sinoite (disilicon dinitride oxide), silicon-site vanadium, charge +1, atom: N with 2 Si at 1.76 Å and 1 V at 1.77 Å, 1.8 Å from the defect by HSE06 ΔSCF on r2SCAN geometries (remark: such values missed their lab check) => N 1s binding energy shift with respect to the pristine bulk 0.96 eV
orthorhombic Hf0.5Zr0.5O2 sandwiched between two TiN(111) electrodes with 5.6 extra O/nm², N atom (bonded to 1 Si at 1.86 Å and 5 Ti at 2.10 to 2.45 Å; bonded to the added Si; 0.9 Å into the electrode from the electrode's outer plane that the polarization points towards) at Si on Ti's site (in the electrode's outer plane that the polarization points towards) in a stack by PBEsol ΔSCF on r2SCAN geometries (remark: atoms' shifts narrowly missed their lab check; one small model of the interface; the oxide has a head-to-head domain wall) => N 1s binding energy shift with respect to the same atom without the defect -0.15 eV, initial-state contribution to the N 1s core-level shift relative to the same atom without the defect -0.22 eV, N 1s ΔBE, final-state part (with defect minus without, same atom) 0.07 eV
pseudomorphic Al0.25Ga0.75N on GaN(0001), N atom (bonded to 4 Ga at 1.98 to 2.15 Å and 1 Al at 2.21 Å; 4.9 Å from the defect's centre; 1.4 Å into the GaN from the interface at the Ga face (0001) of GaN) at an N vacancy (charge +3; 3.5 Å into the Al0.25Ga0.75N from the interface at the Ga face (0001) of GaN) in a stack by PBEsol ΔSCF on HSE06 geometries (remark: atoms' shifts narrowly missed their lab check; one small model of the interface; the alloy is an ordered stand-in) => N 1s binding energy shift with respect to the same atom without the defect 1.11 eV, initial-state contribution to the N 1s core-level shift relative to the same atom without the defect 1.24 eV, N 1s ΔBE, final-state part (with defect minus without, same atom) -0.13 eV
Si3N4/Si(001), N atom (bonded to 3 Si at 1.75 to 1.77 Å; 2.2 Å from the defect's centre; 4.4 Å into the amorphous Si3N4 from the interface) at interstitial H (charge -1; 4.6 Å into the amorphous Si3N4 from the interface) in a stack by PBEsol ΔSCF on HSE06 geometries (remark: atoms' shifts narrowly missed their lab check; one small model of the interface) => N 1s binding energy shift with respect to the same atom without the defect -0.33 eV, initial-state contribution to the N 1s core-level shift relative to the same atom without the defect -0.31 eV, N 1s ΔBE, final-state part (with defect minus without, same atom) -0.02 eV